When Zn diffusion by exchange with a vacancy in cubic zirconium nitride in Fm3̄m, cubic (on N's site, paired with a vacancy of N) is calculated with RPBE on r2SCAN geometries (remark: not checked against measurements), the E_b(solute–vacancy), with E_b > 0 for attraction is 0.15 eV. When Sn diffusion by exchange with a vacancy in cubic nickel monoaluminide in Pm3̄m, cubic (on Al's site, paired with a vacancy of Al) is calculated with r2SCAN (remark: not checked against measurements), the E_b(solute–vacancy), with E_b > 0 for attraction is 0.55 eV. When Pd diffusion by exchange with a vacancy in orthorhombic nickel monosilicide in Pnma, orthorhombic (on Si's site, paired with a vacancy of Si, axes b < a < c) is calculated with optB86b-vdW on r2SCAN geometries (remark: not checked against measurements; may not be converged with the cell's size; the host rearranges differently round the pair and the lone vacancy), the E_b(solute–vacancy), with E_b > 0 for attraction is -0.01 eV. When La diffusion by exchange with a vacancy in cubic iridium in Fm3̄m, cubic (on Ir's site, paired with a vacancy of Ir) is calculated with PBEsol on r2SCAN geometries (remark: not checked against measurements; may not be converged with the cell's size), the E_b(solute–vacancy), with E_b > 0 for attraction is 1.07 eV. We ran optB86b-vdW on r2SCAN geometries on Si diffusion by exchange with a vacancy in hexagonal niobium nitride in P6̄m2, hexagonal (on N's site, paired with a vacancy of N) (remark: not checked against measurements) and found that its E_b(solute–vacancy), with E_b > 0 for attraction is 0.33 eV. When Co diffusion by exchange with a vacancy in cubic ruthenium aluminide in Pm3̄m, cubic (on Al's site, paired with a vacancy of Al) is calculated with PBEsol on r2SCAN geometries (remark: not checked against measurements; the vacancy wasn't relaxed in its final electronic state), the E_b(solute–vacancy), with E_b > 0 for attraction is -0.02 eV. We ran optB86b-vdW on r2SCAN geometries on Al diffusion by exchange with a vacancy in cubic cobalt disilicide in Fm3̄m, cubic (on Si's site, paired with a vacancy of Si) (remark: not checked against measurements; a structure wasn't relaxed in its final electronic state) and found that its E_b(solute–vacancy), with E_b > 0 for attraction is 0.11 eV. When Mo diffusion by exchange with a vacancy in trigonal ditungsten carbide in P3̄1m, trigonal (on W's site, paired with a vacancy of W) is calculated with r2SCAN (remark: not checked against measurements), the E_b(solute–vacancy), with E_b > 0 for attraction is 0.07 eV.